{"compound": "CoNi4Sc5(110) slab", "space_group": "P4/mmm", "system": "6.6 Å thin film", "method": "DFT (PBEsol)", "magnetic moment [μB/atom]": 0.00}
{"compound": "Nb (niobium metal)", "space_group": "Fd-3m", "system": "(111) slab, 11.0 Å thin film", "method": "r²SCAN+SOC", "calculated band gap [eV]": 0.00, "observed": "bulk Nb (phase not stated): band gap 0 eV (a metal, no gap)"}
{"compound": "CoFe2Ni3", "space_group": "Cmmm", "system": "neutral Co vacancy, 36-atom supercell, referenced to the pure elements", "method": "HSE06 hybrid DFT", "remark": "doubtful: it includes the strain energy of another functional's geometry", "formation energy [eV]": 2.01}
{"compound": "Cl5NiRb2(100) slab", "space_group": "I4mm", "system": "10.5 Å thin film", "method": "DFT (PBEsol)", "magnetic moment [μB/atom]": 0.12}
{"compound": "AgCuMg3Y3Zn", "space_group": "P3", "system": "In atom occupying a Zn lattice site, 1 out of 6", "method": "BEEF-vdW", "density of states within about 0.4 eV of the Fermi level [states/eV per atom]": 0.845}
{"compound": "B-tantalum(V) oxide(001) slab", "system": "8.1 Å thin film", "method": "r2SCAN meta-GGA", "surface energy [J/m2]": 1.72}
{"compound": "Ga2Al3Sb5", "space_group": "I-4m2", "system": "(100) surface, 4.3 Å film", "method": "DFT-LDA", "remark": "doubtful: it includes the strain energy of another functional's geometry", "surface energy [J/m2]": 0.58}
{"compound": "Ag6Mg8Sn", "system": "slab cut parallel to the (10-11) plane, thickness ≈ 13 Å, indices referred to the ordered cell, Li substituted for the outermost Ag", "method": "DFT (PBEsol)", "density of states within about 0.2 eV of the Fermi level [states/eV per atom]": 0.406}
{"compound": "AuPdZr4", "space_group": "P4/mmm", "method": "r²SCAN+D3(BJ)-ATM", "remark": "doubtful: it includes the strain energy of another functional's geometry", "formation energy [eV/atom]": -0.48}
{"compound": "thortveitite-type scandium pyrogermanate", "system": "Rh atom occupying a Sc lattice site, 1 out of 6", "method": "optB88-vdW", "calculated widest gap near the Fermi level [eV]": 1.858, "calculated gap between filled and empty levels [eV]": 1.858}
{"compound": "INU", "system": "neutral U vacancy in a sheet, supercell of 24 atoms", "method": "DFT (PBEsol)", "net spin moment of the cell [μB]": 10, "largest spin moment on one atom [μB]": 1.238}
{"compound": "Cs2Hg3Se4", "space_group": "C2/m", "system": "Bi atom occupying a Hg lattice site (next to 4 Se), 1 out of 12", "method": "WC", "calculated widest gap near the Fermi level [eV]": 1.045, "calculated gap between filled and empty levels [eV]": 0.000, "observed": "undoped Cs2Hg3Se4 (Ibam): band gap 2.1 eV"}
{"compound": "InSb (indium(III) antimonide)", "space_group": "P3m1", "system": "Ir atom occupying an In lattice site, 1 out of 18", "method": "r²SCAN+D3(BJ)-ATM", "remark": "doubtful: it includes the strain energy of another functional's geometry", "substitution energy [eV]": 1.83}
{"compound": "As2LaRhRu", "space_group": "I-4m2", "system": "neutral Rh antisite on the La site, supercell of 25 atoms", "method": "r2SCAN meta-GGA", "density of states within about 0.4 eV of the Fermi level [states/eV per atom]": 0.477}
{"compound": "ScBi2S4Br", "space_group": "C2/m", "system": "Te substituting for Br, 1 in 6", "method": "HSE06 hybrid DFT", "calculated widest gap near the Fermi level [eV]": 1.114, "calculated gap between filled and empty levels [eV]": 1.114, "net spin moment of the cell [μB]": 1, "largest spin moment on one atom [μB]": 0.714}
{"compound": "AgAl3Ni", "space_group": "P3m1", "method": "v2-sregTM", "density of states within about 0.4 eV of the Fermi level [states/eV per atom]": 0.223}
{"compound": "TiSi", "space_group": "Cmmm", "method": "r2SCAN meta-GGA", "remark": "doubtful: a label or description may not fit the structure that was computed", "volume [Å³/atom]": 14.4}
{"compound": "BiCuS2(100) slab", "space_group": "Fdd2", "system": "7.6 Å thin film", "method": "MS-PBEl", "remark": "doubtful: it includes the strain energy of another functional's geometry", "surface energy [J/m2]": 0.08}
{"compound": "MgN2V(11-20) slab", "space_group": "R-3m", "system": "7.2 Å thin film", "method": "r²SCAN+D3(BJ)-ATM", "remark": "doubtful: it includes the strain energy of another functional's geometry", "surface energy [J/m2]": 2.46}
{"compound": "Sc2ZrS3", "space_group": "P63/mmc", "system": "neutral Sc interstitial, 36-atom cell, from the pure elements", "method": "vdW-DF-cx", "remark": "doubtful: it includes the strain energy of another functional's geometry", "formation energy [eV]": 3.40}
{"compound": "CuGaO4Pd", "space_group": "Imma", "system": "neutral Ga vacancy, 28-atom supercell, referenced to the pure elements", "method": "r²SCAN+D3(BJ)-ATM", "formation energy [eV]": 6.00}
{"compound": "O4TiV", "space_group": "Pmc21", "method": "BEEF-vdW", "magnetic moment [μB/atom]": 0.17}
{"compound": "CrCsTe2", "space_group": "R-3m", "method": "HSE06 hybrid DFT", "calculated band gap [eV]": 0.85}
{"compound": "N2ScTa", "space_group": "P63/mmc", "method": "DFT (PBEsol)", "formation energy [eV/atom]": -1.86}